Computed values

An ordered monolayer of the thiol C10H5F17S (R-SH → RS* + H*, R = 1H,1H,2H,2H-perfluorodecyl, H* on a surface anion) on bare tetragonal SrTiO3(001), SrO-ended (1-molecule cell, 3.3 molecules/nm²) was studied in r2SCAN+rVV10 on rev-vdW-DF2 geometries (remark: not checked against measurements), where its per-molecule reaction energy ΔEr (from the uncoated surface and gaseous reactant, ΔEr < 0 favorable) equals -2.17 eV.
Within LAK on r2SCAN geometries, an O atom (neighbours Ga at 1.94 Å (which has 3 O), In at 2.11 Å (5 O), In at 2.20 Å (5 O), In at 2.28 Å (6 O); 3.57 Å from the defect) at an O vacancy holding one H (charge 0; as H on metal; the missing O was bonded to 2 In and 1 Ga; nearest metals Ga at 1.9 Å, In at 2.3 Å, Zn at 2.7 Å, In at 2.7 Å and In at 3.6 Å) in a-InGaZnO4 obtained at a quenching rate of 270 K ps⁻¹ (remark: not checked against measurements; a learned potential made the glass; it may ionize in a larger cell; this form is never the stable one in HSE06) is found to have a ¹⁷O isotropic hfcc of -78.4 MHz, a ¹⁷O hyperfine principal value (smallest in magnitude) of -69.3 MHz, an intermediate-magnitude principal value of the ¹⁷O hyperfine tensor of -69.5 MHz and a principal ¹⁷O HFCC (largest in magnitude) of -96.6 MHz.
Ag migration by the vacancy mechanism in Mo3Si in Pm-3n (on Mo's site, paired with a vacancy of Mo) was studied in PBEsol on r2SCAN geometries (remark: not checked against measurements), where its solute–vacancy binding energy (positive = attractive) equals 1.48 eV.
An ordered monolayer of the alcohol C10H5F17O (R-OH → RO* + H*, R = 1H,1H,2H,2H-perfluorodecyl, H* on a surface anion) on uncovered (10-10) surface of hexagonal wurtzite-type ZnO (2-molecule cell, 2.39 molecules/nm²) was studied in rev-vdW-DF2 (remark: not checked against measurements; protons moved, so the layer isn't quite the equation's product), where its per-molecule reaction energy ΔEr (from the uncoated surface and gaseous reactant, ΔEr < 0 favorable) equals -1.96 eV and its areal reaction energy ΔE/A (uncoated surface and gas as reference, ΔE < 0 favorable) equals -4.7 eV/nm².
Within r²SCAN, interstitial hydrogen in amorphous tin zinc oxide (Sn:Zn = 2:1) (q = +1, hydroxyl site: O coordinated by Sn (2.12 Å), Sn (2.13 Å), next O 1.73 Å away from H) (remark: a learned potential made the glass; this method's wavenumbers just missed their lab check) is found to have an O-H stretching vibration wavenumber without anharmonic correction of 3255 1/cm, a d_O-H of 0.989 angstrom and a net atomic charge of H from Bader analysis of 0.63 e.
Mo(PF3)6 adsorbed on Mo(110) precovered with 1.7 PF3 per nm² (1.75 nm² cell) was studied in rev-vdW-DF2 (remark: this method missed its lab check on clean surfaces), where its adsorption energy E_ads (negative = bound) equals -0.61 eV and its adsorption energy relative to that on the clean surface (positive = destabilized) equals -0.17 eV.
A C atom (in C9H17N2O3Zr; bonded to H, 2 C and Zr; C-C 1.42 to 1.49 Å, C-Zr 2.43 Å; one of 2 alike) of the adsorbed product of the step O-Zr(C5H5)(NMe2)2* + O3 → O-Zr(NMe2)2(C5H5O3)* (earlier: ZrCp(NMe2)3 binds at O-H and loses NMe2 as HNMe2) on α-cristobalite SiO2(101) with 4.9 single silanols per nm² (coverage 0.61 per nm²) was studied in r2SCAN ΔSCF on r2SCAN+rVV10 geometries (remark: its lab check passed, but had no case like this; the product may have lower forms), where its C 1s BE (vs. E_vac of the adsorbate-free surface, one-point calibration to experiment) equals 289.85 eV.
A C atom (bonded to 3 H and Si; one of 3 alike) of intact adsorbed SiMe3(OMe) on clean (100) facet of the cubic polymorph of TaN (distorted structure) (at a coverage of 0.65/nm²) was studied in PBEsol ΔSCF on r2SCAN+rVV10 geometries (remark: not checked against measurements; the thin slab distorts; the surface is metastable, as it has a lower form; the slab is probably too thin, so it may be 0.4 eV off; at best metastable, as a reacted form is lower; a charge-transfer final state, so the main line may lie higher), where its core-level C 1s binding-energy shift (relative to C bonded to 3 H and Si in gaseous SiMe3(OMe), after adding the adsorbate-free surface's work function) equals -0.37 eV.
Cd replacing Nb in Nb2N in P-31m, #162 was studied in r²SCAN (remark: not checked against measurements), where its dissolution energy of Cd with elemental bulk Cd and Nb as reference states equals 3.08 eV.
SiH3CH3(ads) → SiH2CH3(ads) + H(ads) on Si-terminated tetragonal WSi2(112), CH3-precovered at 4.8 nm⁻² (surface cell area 1.24 nm²) was studied in rev-vdW-DF2 (remark: not checked against measurements; the surface itself rearranges), where its reaction energy with each species adsorbed separately equals -0.34 eV.
Within rev-vdW-DF2, Ru(CH2CHCH2)2(a) → Ru(CH2CHCH2)(a) + CH2CHCH2(a) on the ruthenium (0001) surface (remark: close to its periodic image, so may depend on the cell's size) is found to have a length of the breaking Ru-C bond in the transition state of 3.14 angstrom, an absolute value of the transition-state imaginary frequency, frozen slab of 118 1/cm and a net Bader charge on the adsorbate in the activated complex of -0.61 e.
The band of the O-H stretch of hydrogen-bonded OH bonded to two Al (the lower in wavenumber of 2 such; one mode per cell) at the reacting site before the step O-H* + O-HfCl3* → (O)2HfCl2* + HCl (earlier: HfCl4 binds at O-H and loses Cl as HCl) on hydroxylated α-Al2O3(0001), with 15.3 bridging OH per nm² (1.4 nm² cell) was studied in GGA-PBEsol, where its average length of the stretching bonds equals 0.988 angstrom.